Calculated properties

HSE06 run on Ge4Te3Se (R3m) (remark: doubtful: it includes the strain energy of another functional's geometry) finished: energy of mixing ΔE_mix (reference states: GeTe and GeSe, both in space group R3m) = 13.00 meV per atom